Computed values

PBEsol+U predicts that Zn on the Al site (Zn_Al) in orthorhombic AgAlO2 in Pna21 (substitution level 1/8) (remark: doubtful: the moment doesn't fit the electron count, so bands are partly filled on this k-mesh) has a net magnetic moment of the simulation cell (spin only) of 0.537 Bohr magnetons and a largest atomic spin magnetic moment of 0.066 Bohr magnetons.

r²SCAN predicts that a neutral Ge vacancy (V_Ge) (site 1 of 3) in tetragonal Ca2Ge4PdPt3 in P-4m2 (30 atoms/cell) has a mean density of states in a window of roughly ±0.4 eV centred on E_F of 0.488 states/eV per atom.

r²SCAN gives Pd on the Pt site (Pd_Pt) (site 1 of 5) in tetragonal InPt12Sn3 in P4/mmm (substitution level 1/24) a substitution energy E_sub of -0.11 eV.

TASK predicts that orthorhombic Cu2HfRb2Te4 in C222 has a hole effective mass m_h* harmonically averaged over directions of 1.000 m₀.

GGA-PBEsol gives tetragonal Al7Ir4PbTa4 in I4/mmm (middle pair) (remark: doubtful) a pair binding energy (negative = bound) of -0.194 eV.

HSE predicts that monoclinic Ir in C2/m has a mean density of states in a window of roughly ±0.4 eV centred on E_F of 0.795 states/eV per atom.

AM05 gives Hf on the Sc site (Hf_Sc) in hexagonal Mg3Rh2Sc3 in P-62m (substitution level 1/9) (remark: doubtful: it includes the strain energy of another functional's geometry) a substitution energy E_sub of 0.18 eV.

r²SCAN+D3(BJ) predicts that the (11-20) face of rhombohedral Cl2FrK in R-3m (7.0 Å thick) has a surface energy of 0.28 J/m².

r²SCAN+D4 gives hexagonal Mg2Tl in P-62m a mean density of states in a window of roughly ±0.2 eV centred on E_F of 0.351 states/eV per atom.

SevenNet-l3i5 (machine-learned potential) predicts that monoclinic ordered Hf0.5Ti1.5Ni2GaBi in C2 has a ΔE_f of -0.41 eV atom⁻¹.

r²SCAN gives Sc on the Ir site (Sc_Ir) in cubic IrMo3 in Pm-3n (substitution level 1/8) a length of lattice vector a of 4.989 angstrom, a mean distance between the dopant and its 12 nearest neighbours of 2.820 angstrom and a change in average atomic volume of 0.975 %.

HSE gives the (100) face of monoclinic AgBiCl6Cs in C2 (3.6 Å thick) (remark: doubtful: the average over energy may be far from the value at the Fermi level itself, and can even change the other way) a mean density of states in a window of roughly ±0.2 eV centred on E_F of 0.626 states/eV per atom.

GGA-PBEsol gives neutral antisite Sn on the Ti sublattice (Sn_Ti) (site 3 of 3) in orthorhombic Ga2SnTi5 in Fmmm (32-atom supercell, referenced to the pure elements) an E_form of 0.89 eV.

r²SCAN gives trigonal HfN2Ta in P-3m1 a mean atomic volume of 11.3 A^3/atom.

HSE gives the (11-20) face of rhombohedral InScSe2 in R3m (9.6 Å thick) an EA of 3.57 eV.

PET-OMat-S (machine-learned potential) predicts that monoclinic ordered Hf0.5Zr1.5Co2Zn in C2 has a ΔE_f of -0.37 eV atom⁻¹.

GGA-PBEsol predicts that the (10-10) face of trigonal AsTe2 in P-3m1 (14.3 Å thick) has a calculated energy gap of 0.00 eV.

AM05 gives Hg on the Au site (Hg_Au) (next to 2 Au, 2 In and 6 Ni) in monoclinic Au2InNi2 in C2/c (substitution level 1/12) a mean density of states in a window of roughly ±0.4 eV centred on E_F of 0.657 states/eV per atom.

r²SCAN predicts that hexagonal AgLaPb in P63mc has a length of lattice vector a of 4.905 angstrom, a c-axis length of 7.953 angstrom, a mass per unit volume of 9.098 g/cm^3, a nearest-neighbor distance averaged over all atoms of 3.021 angstrom and a smallest interatomic separation of 2.912 angstrom.

r²SCAN gives the (100) face of tetragonal AlBCu2Se4 in I-4 (8.1 Å thick) (remark: doubtful: the cells may differ in a second way, such as a distortion that only some of them made, so their differences needn't come from the stated change) an EA of 4.25 eV.

GGA-PBEsol gives the (100) face of tetragonal Bi2OSr4 in I4mm (7.5 Å thick) an E_vac − E_F of 3.12 eV.

r²SCAN+SOC predicts that the (100) surface of RuRh2Pt in I4/mmm (3.8 Å film) (remark: doubtful: it includes the strain energy of another functional's geometry) has a surface energy of 2.67 J/m².

MACE-MPA-0 (machine-learned potential) predicts that a neutral Hf vacancy (V_Hf) in rhombohedral HfLaP2 in R-3m (28-atom supercell, referenced to the pure elements) has an E_form of 4.16 eV.

optPBE-vdW predicts that a neutral Au vacancy (V_Au) (site 4 of 5) in tetragonal Au12Cu3Zn in P4/mmm (32 atoms/cell) has a mean density of states in a window of roughly ±0.4 eV centred on E_F of 0.294 states/eV per atom.